{"compound": "wurtzite GaN", "system": "cobalt incorporated on the gallium sublattice (Co_Ga), charge +1, spin 5/2, about C3v symmetry, nucleus: Ga with 4 N at 1.93 to 1.99 Å, 3.19 Å from the atom with the most spin, mean of 3 alike", "method": "HSE06", "⁶⁹Ga quadrupole coupling constant [MHz]": 14.9, "η": 0.25, "net spin within the atom's Voronoi cell [electrons]": 0.010, "integrated s spin density inside the atomic PAW sphere [electrons]": -0.001, "atomic p spin population ρ_p (PAW sphere) [electrons]": 0.007, "d-orbital spin population in the atom's PAW sphere [electrons]": 0.006}
{"compound": "monoclinic Ga2O3", "system": "defect pair of magnesium incorporated on the gallium sublattice and zinc incorporated on the gallium sublattice (Mg_Ga–Zn_Ga), charge 0, spin 1, on the Ga site with 4 O at a mean 1.84 Å and the Ga site with 6 O at a mean 2.00 Å, about C1 symmetry, nucleus: Ga with 4 O at 1.81 to 1.90 Å, 4.81 Å from the atom with the most spin", "method": "HSE06", "remark": "the ground state is unsure", "⁶⁹Ga quadrupole coupling constant [MHz]": 29.8, "η": 0.67, "net spin within the atom's Voronoi cell [electrons]": -0.006, "integrated s spin density inside the atomic PAW sphere [electrons]": -0.004, "atomic p spin population ρ_p (PAW sphere) [electrons]": -0.009, "d-orbital spin population in the atom's PAW sphere [electrons]": 0.004}